First-principles data

At the vdW-DF2 level, the monoclinic SrSnS₂(100) surface (P2₁/m) (8.4 Å film) (remark: doubtful: it includes the strain energy of another functional's geometry) shows a surface energy γ of 0.44 J m⁻².
According to HSE06 hybrid DFT, the trigonal Cu₂Al(10-10) surface (P-3m1) (14.2 Å film) (remark: doubtful: it includes the strain energy of another functional's geometry) has a surface energy γ of 1.72 J m⁻².
At the r2SCAN meta-GGA level, the monoclinic Ta₄Mo₃(100) surface (C2/m) (10.1 Å film) shows a surface energy γ of 3.02 J m⁻².
According to SevenNet-l3i5+D3(BJ) (machine-learned potential), the orthorhombic MgSi₂O₅(001) surface (Cmcm) (14.4 Å film) has a surface energy γ of 1.07 J m⁻².